Calculated properties

At the r2SCAN+U level, the (1 0 1) surface plane of vanadium(II) oxide [Pmmn] (VO-terminated, with VO beneath) shows a moment within spheres of topmost atoms (V) of 2.20 μB. At the r2SCAN with HSE06 band edges level, zirconium-site manganese (Mn_{Zr}) in reidite (zirconium(IV) silicate) shows a unpaired electrons (charge +2) of 3, a unpaired electrons (charge +1) of 4, a unpaired electrons (charge 0) of 3, a unpaired electrons (charge -1) of 4 and a unpaired electrons (charge -2) of 5. At the r2SCAN+rVV10 level, SnSb2Se5 [P1] shows a layer thickness between outermost nuclei of 3.76 Å, a layer spacing in the crystal of 5.45 Å and a shortest contact between layers of 3.25 Å. According to r²SCAN, the hafnium–magnesium complex (Hf_{Si}–Mg_{Si}) in β-trisilicon tetranitride [P63/m] (remark: the host may rearrange around Hf_Si–Mg_Si(+1)) has a transition level above valence band (+1/0) of -0.09 eV. According to DD-RSH-CAM, the oxygen vacancy (V_{O}) in T-yttrium orthotantalate (remark: further charges may be stable) has a transition level above valence band (+2/+1) of 4.25 eV, a transition level below conduction band (+2/+1) of 3.11 eV, a transition level above valence band (+1/0) of 4.82 eV, a transition level below conduction band (+1/0) of 2.55 eV, a transition level above valence band (0/-1) of 6.17 eV and a transition level below conduction band (0/-1) of 1.19 eV. At the r²SCAN level, the (114) surface of SrMnAsF [P4/nmm] (ending in As over Sr) shows a surface energy of 0.84 J/m2. At the r2SCAN+rVV10 level, the (0 0 1) surface plane of ordered Ba0.5Ca0.5Sb2 [Pm] (Sb-terminated, with Sb and Ca beneath and, on the other side, Ba-terminated, with Sb beneath) shows a mean surface energy of 0.86 J/m² and a mean tensile surface stress averaged over directions of 0.2 N/m. According to r2SCAN+U, the (1 0 0) surface plane of perovskite iron titanium trioxide (terminated by 2 O, with O beneath, from the bulk band edges) has an electron affinity of 3.91 eV. According to r²SCAN, the (0 1 0) surface plane of copper magnesium vanadium oxide CuMgVO4 [Cmcm] (terminated by 2 O, with Cu beneath, from the bulk band edges) has an ionization potential of 5.82 eV. According to r²SCAN, a dilute Sn impurity in half-Heusler BiNiZr (remark: it replaces Bi; with a chemical potential of -0.38 eV for the replaced atom) has a heat of solution from its element of -1.70 eV. According to HSE, Zr on Y's site in YBiO3 [Pnma] has a transition level above valence band (+1/-1) of 2.68 eV and a transition level below conduction band (+1/-1) of 1.27 eV. According to HSE, Sr on Ag's site in Ag4HgGe2S7 [Cc] (site 4a at 0 0.11 0) has a transition level above valence band (+1/0) of 1.61 eV and a transition level below conduction band (+1/0) of 0.01 eV. According to r²SCAN, the (10-14) surface plane of molybdenum nickel phosphide MoNiP2 [P63/mmc] (P-terminated, with P and Mo2Ni2 beneath) has a surface energy of 1.61 J/m2. At the r2SCAN+rVV10 level, a statistically disordered mixed crystal of Cr0.267Pb0.733Te [Fm-3m] shows a mixing energy of 64.7 meV/atom, an interaction parameter of 0.662 eV per shared site, a net spin moment of 0.53 μB/atom, a density of 7.77 g/cm³ and a volume above Vegard's law of 1.2 %. At the r2SCAN with HSE06 band edges level, interstitial N in Sr3WN4 [Pmn21] (in the growth that favours it most) shows a formation energy with Fermi level in mid gap of 2.30 eV. According to r²SCAN, the (1-10) surface of Ca8Al3 [P-1] (ending in Ca over Ca and Ca2Al2) has an outer atoms move out from slab middle (Ca) of -0.16 Å.